{"compound": "Ru₂TaIn", "space_group": "No. 123", "method": "r²SCAN", "atomic volume [Å3/atom]": 16.1}
{"compound": "ilmenite cadmium titanate", "method": "HSE06 with spin-orbit coupling where it matters, at 300 K", "conduction-band DOS effective mass from HSE06 [m₀]": 7.75}
{"compound": "4H-SiC", "space_group": "P63mc", "method": "HSE06", "n-type Fermi surface complexity factor N_v*K* from HSE06": 3.1, "smallest principal electron effective mass (HSE06) [m₀]": 0.34, "HSE06 electron effective mass along the heaviest direction [m₀]": 0.38, "min[E_CB2(k) − E_CB1(k)] for k near the CBM (HSE06) [eV]": 0.10, "assured n-type complexity factor calculated with the HSE06 hybrid functional": 3.1, "assured conduction-band density of states effective mass at the HSE06 level [m₀]": 0.76}
{"compound": "TiGe₄O₁₀", "space_group": "No. 2", "system": "put: Al, on: Ge, density: saturated, kelvin: 300, level: hse06-edges", "method": "py-sc-fermi, on r²SCAN's energies with HSE06's band edges", "base-10 logarithm of the hole carrier concentration per cubic centimeter at 300 K": 7.2, "log10 of the dissolved acceptor concentration in cm⁻³": 18.8, "E_F − E_V at 300 K [eV]": 0.74}
{"compound": "HfWSi", "space_group": "P-62m", "system": "(10-10) surface", "method": "r²SCAN", "WF [eV]": 4.14}
{"compound": "α-strontium pyrophosphate(0 1 3)", "method": "r²SCAN+rVV10", "γ_surf [J/m²]": 0.90}
{"compound": "orthorhombic SrSnO3", "space_group": "Pnma", "system": "(100) surface", "method": "r²SCAN", "γ_surf [J/m²]": 1.42}
{"compound": "Th3Sn2N2", "space_group": "C2/m", "system": "neutral N vacancy, N-rich", "method": "r²SCAN", "E_f [eV]": 4.09}
{"compound": "Ruddlesden-Popper Ba₂ZrO₄", "method": "G0W0 with the Bethe-Salpeter equation (from r²SCAN)", "G0W0-BSE energy of the first direct exciton [eV]": 4.92, "calculated binding energy of the exciton associated with the optical gap [eV]": 0.46}
{"compound": "wurtzite magnesium selenide", "method": "r²SCAN", "crystal density [g/cm3]": 3.26, "energy relative to the most stable decomposition products [meV per atom]": -728, "cohesive energy (E_coh) [eV per atom]": 3.59, "expt.": "MgSe (phase not stated): cohesive energy = 662 kJ/mol, or 3.43 eV per atom (heats of formation); MgSe (rock salt, Fm-3m): density = 4.2 g/cm³"}
{"compound": "Ag₂In₂TeS₃", "space_group": "No. 5", "system": "neutral vacancy on the silver sublattice", "method": "r²SCAN+rVV10", "vacancy-induced change in total magnetic moment [Bohr magnetons]": 0.00}
{"compound": "niobium(III) oxide", "space_group": "No. 15", "method": "a search for hops corrected in HSE06 (with a learned potential, which alone relaxed some or all structures)", "remark": "here with no correction for the supercell's size", "activation energy for oxygen migration in all three dimensions by the vacancy mechanism, calculated with HSE06 [eV]": 2.31}
{"compound": "NaSbBr₄(1 3 0)", "space_group": "No. 15", "method": "r²SCAN+rVV10", "γ_surf [J/m²]": 0.22}
{"compound": "PaZrCo", "space_group": "Fddd", "method": "r²SCAN", "bulk elastic modulus [GPa]": 130}
{"compound": "Ca₂TiO₄", "space_group": "No. 139", "method": "r²SCAN", "bulk elastic modulus [GPa]": 155}
{"compound": "La₃Pd₂₀Si₆", "space_group": "No. 225", "method": "r²SCAN", "magnetic moment per atom [μB per atom]": 0.00}
{"compound": "Ba4LuAu7F32", "space_group": "P1", "method": "HSE06", "calculated lowest direct bandgap [eV]": 4.40, "calculated energy gap including spin-orbit interaction [eV]": 4.22}
{"compound": "HfBe₅(0001)", "space_group": "No. 191", "method": "r²SCAN", "γ_surf [J/m²]": 2.67}
{"compound": "Ba₃Zr₂O₇", "space_group": "No. 139", "system": "fluorine interstitial defect", "method": "r²SCAN", "binding energy (BE) of one additional F atom [eV]": 1.97, "relaxation volume of one F interstitial [Å³]": 8.5, "total magnetic moment of the cell with one extra F atom relative to the pristine cell [Bohr magnetons]": 1}
{"compound": "Zr₄NbTe₄(1 1 0)", "space_group": "No. 87", "method": "r²SCAN", "WF [eV]": 3.45}
{"compound": "SrMg₂Cu₉", "space_group": "No. 194", "method": "r²SCAN", "crystal density [g/cm3]": 6.63, "energy relative to the most stable decomposition products [meV per atom]": 3, "cohesive energy (E_coh) [eV per atom]": 3.44, "electronic DOS g(E_F) [per eV per atom]": 0.36}
{"compound": "Nb₂F₅", "space_group": "No. 229", "method": "HSE06", "calculated lowest direct bandgap [eV]": 1.88}
{"compound": "vanadium sesquioxide", "space_group": "No. 15", "method": "r²SCAN", "modulus of rigidity (G) [GPa]": 93, "Young's modulus [GPa]": 241, "expt.": "V2O3 (α-Al2O3 type (trigonal), R-3c): shear modulus = 81.2 GPa (single crystal, 298 K, Hill average, ultrasonic pulse)"}
{"compound": "TlTb₄Se₃", "space_group": "No. 139", "method": "r²SCAN+rVV10", "remark": "4f levels left out", "calculated electronic band gap [eV]": 0.00}
{"compound": "ZrTiN", "space_group": "Pmmn", "system": "interstitial C", "method": "r²SCAN", "binding energy (BE) of one additional C atom [eV]": 1.91, "relaxation volume of one C interstitial [Å³]": 1.5, "total magnetic moment of the cell with one extra C atom relative to the pristine cell [Bohr magnetons]": 0.00}
{"compound": "B2 ScPt", "space_group": "Pm-3m", "system": "(111) surface", "method": "r²SCAN", "WF [eV]": 3.54}
{"compound": "spinel zinc rhodium oxide", "method": "r²SCAN", "modulus of rigidity (G) [GPa]": 63, "Young's modulus [GPa]": 171}
{"compound": "Ti₈AlC₄", "space_group": "No. 87", "method": "r²SCAN", "calculated electronic band gap [eV]": 0.00}
{"compound": "Y₄RhGa₃", "space_group": "No. 25", "method": "r²SCAN", "degree of elongation of the equilibrium particle shape": 1.03, "degree of flatness of the equilibrium particle shape": 1.22, "average surface energy γ_avg of the Wulff particle [J/m²]": 1.089, "ΔE_f (5 nm particle) [eV per atom]": -0.544, "sphericity (Wulff construction)": 0.91}
{"compound": "BeGeAsP", "space_group": "No. 9", "method": "HSE06", "hole Fermi surface complexity factor (HSE06)": 1.2, "minimum effective mass of holes over all directions at the HSE06 level [m₀]": 0.18, "largest principal hole effective mass (HSE06) [m₀]": 0.87, "smallest HSE06 direct gap between the top two valence bands near the band edge [eV]": 0.04, "assured p-type complexity factor at the HSE06 level": 1.2, "assured DOS mass m_d* for holes from HSE06 [m₀]": 0.39}
{"compound": "CaAu₂In", "space_group": "No. 225", "method": "r²SCAN+rVV10", "atomic volume [Å3/atom]": 20.9}
{"compound": "YCoNi", "space_group": "No. 74", "method": "r²SCAN", "modulus of rigidity (G) [GPa]": 35, "Young's modulus [GPa]": 96}